sigma-phase Ta2Al, 600 K; r2SCAN meta-GGA; median free path (heat carriers) 57 nm; median speed (heat carriers) 2.4 km/s; median lifetime (heat carriers) 24 ps
Cs2Pd3S4 (Fmmm), at 300 K; r²SCAN+rVV10; median free path (heat carriers) 13 nm; median speed (heat carriers) 1.7 km/s; median lifetime (heat carriers) 8.9 ps
monoclinic Ag3GeP7 (P21/m), 300 K; r2SCAN meta-GGA; median free path (heat carriers) 53 nm; median speed (heat carriers) 2.5 km/s; median lifetime (heat carriers) 18 ps
orthorhombic K2NiP2 (Cmcm), 300 K; r2SCAN meta-GGA; median free path (heat carriers) 12 nm; median speed (heat carriers) 2.3 km/s; median lifetime (heat carriers) 5.1 ps
monoclinic AgS2 (C2/m), 300 K; r²SCAN+rVV10; median free path (heat carriers) 21 nm; median speed (heat carriers) 1.8 km/s; median lifetime (heat carriers) 11 ps
Cd2BeO3 (Cmc21), at 600 K; r2SCAN meta-GGA; median free path (heat carriers) 27 nm; median speed (heat carriers) 2.4 km/s; median lifetime (heat carriers) 8.4 ps
rhombohedral boron subphosphide (R-3m), 600 K; r2SCAN meta-GGA; median free path (heat carriers) 140 nm; median speed (heat carriers) 7.8 km/s; median lifetime (heat carriers) 18 ps
monoclinic Na2Ho2B2TeO10 (P21/c), 600 K; r2SCAN meta-GGA; median free path (heat carriers) 14 nm; median speed (heat carriers) 2.7 km/s; median lifetime (heat carriers) 4.2 ps
Ca7SnN6 (Ibam), at 300 K; r2SCAN meta-GGA; median free path (heat carriers) 19 nm; median speed (heat carriers) 3.4 km/s; median lifetime (heat carriers) 4.8 ps
Cu3(AsO4)2 (P-1), at 300 K; r2SCAN meta-GGA; median free path (heat carriers) 31 nm; median speed (heat carriers) 2.8 km/s; median lifetime (heat carriers) 11 ps
hexagonal Ca5(PO4)3Br (P63/m), 300 K; r2SCAN meta-GGA; median free path (heat carriers) 10 nm; median speed (heat carriers) 2.9 km/s; median lifetime (heat carriers) 3.5 ps
orthorhombic SrZr4N6 (Cmcm), 600 K; r2SCAN meta-GGA; median free path (heat carriers) 14 nm; median speed (heat carriers) 3.5 km/s; median lifetime (heat carriers) 4.2 ps
trigonal BaPdPtO6 (P312), 300 K; r2SCAN meta-GGA; median free path (heat carriers) 18 nm; median speed (heat carriers) 2.2 km/s; median lifetime (heat carriers) 8.9 ps
GdY15O24 (C2), at 600 K; r2SCAN meta-GGA; median free path (heat carriers) 57 nm; median speed (heat carriers) 3.4 km/s; median lifetime (heat carriers) 13 ps
orthorhombic La7GdO12 (I212121), 600 K; r2SCAN meta-GGA; median free path (heat carriers) 45 nm; median speed (heat carriers) 2.6 km/s; median lifetime (heat carriers) 14 ps
ScVCo2Sb2 (Pmn21), at 600 K; r2SCAN meta-GGA; median free path (heat carriers) 30 nm; median speed (heat carriers) 2.9 km/s; median lifetime (heat carriers) 8.7 ps
Al4SbAs3 (P-43m), at 600 K; r²SCAN+rVV10; median free path (heat carriers) 170 nm; median speed (heat carriers) 2.8 km/s; median lifetime (heat carriers) 58 ps
monoclinic CaAs2 (P21/m), 300 K; r2SCAN meta-GGA; median free path (heat carriers) 17 nm; median speed (heat carriers) 2.2 km/s; median lifetime (heat carriers) 7.1 ps
triclinic Li2CuW2O8 (P-1), 300 K; r2SCAN meta-GGA; median free path (heat carriers) 28 nm; median speed (heat carriers) 2.6 km/s; median lifetime (heat carriers) 10 ps
hexagonal Zr2N2S (P63/mmc), 300 K; r2SCAN meta-GGA; median free path (heat carriers) 37 nm; median speed (heat carriers) 3.5 km/s; median lifetime (heat carriers) 9.5 ps
tetragonal Ga2TeS4 (I4/m), 300 K; r²SCAN+rVV10; median free path (heat carriers) 69 nm; median speed (heat carriers) 2.3 km/s; median lifetime (heat carriers) 26 ps
oP10-chromium tetraboride, 600 K; r2SCAN meta-GGA; median free path (heat carriers) 36 nm; median speed (heat carriers) 6.7 km/s; median lifetime (heat carriers) 4.9 ps
BaTi4O9 (Pmmn), at 300 K; r2SCAN meta-GGA; median free path (heat carriers) 2.2 nm; median speed (heat carriers) 2.6 km/s; median lifetime (heat carriers) 0.83 ps
monoclinic SrCu(TeO3)2 (C2/c), 300 K; r2SCAN meta-GGA; median free path (heat carriers) 14 nm; median speed (heat carriers) 2.0 km/s; median lifetime (heat carriers) 7.1 ps
monoclinic MnCrVSe4 (Cm), 300 K; r2SCAN meta-GGA; median free path (heat carriers) 20 nm; median speed (heat carriers) 2.2 km/s; median lifetime (heat carriers) 8.6 ps
monoclinic CoMn2O6 (C2/m), 600 K; r²SCAN+U+rVV10; median free path (heat carriers) 32 nm; median speed (heat carriers) 5.2 km/s; median lifetime (heat carriers) 6.3 ps
rhombohedral Ag4SnP10 (R3m), 300 K; r2SCAN meta-GGA; median free path (heat carriers) 53 nm; median speed (heat carriers) 2.3 km/s; median lifetime (heat carriers) 17 ps
rhombohedral Zn2ScSbO6 (R3), 600 K; r2SCAN meta-GGA; median free path (heat carriers) 17 nm; median speed (heat carriers) 3.3 km/s; median lifetime (heat carriers) 3.8 ps
hexagonal KNbS2 (P63/mmc), 600 K; r2SCAN meta-GGA; median free path (heat carriers) 19 nm; median speed (heat carriers) 2.9 km/s; median lifetime (heat carriers) 6.4 ps
tetragonal Ba2Ca2SbAsO (I4mm), 300 K; r²SCAN+rVV10; median free path (heat carriers) 42 nm; median speed (heat carriers) 2.3 km/s; median lifetime (heat carriers) 16 ps
hexagonal gallium(III) oxide (P63/mmc), 300 K; r2SCAN meta-GGA; median free path (heat carriers) 8.4 nm; median speed (heat carriers) 3.6 km/s; median lifetime (heat carriers) 2.3 ps
orthorhombic Ga4BiAs3 (Amm2), 600 K; r²SCAN+rVV10; median free path (heat carriers) 29 nm; median speed (heat carriers) 2.0 km/s; median lifetime (heat carriers) 17 ps